Computed values

When K3Mg3Mn2Zn7P9 [Cm] is calculated with DFT-r2SCAN, the net moment is 0.00 μB/atom.
When Ru2P2S [P21] is calculated with r2SCAN+rVV10, the net moment is 0.00 μB/atom.
When Ti5C2S [Pmmn] is calculated with DFT-r2SCAN (remark: the magnetic order is undecided), the largest atomic moment is 0.09 μB, the magnetisation is 0.02 T, the size of the spin polarisation at Fermi level is 1 % and the lead of parallel spins over the best other order is 2 meV per magnetic atom.
When Cu3SiTe [R-3m] is calculated with r2SCAN+rVV10, the net moment is 0.00 μB/atom.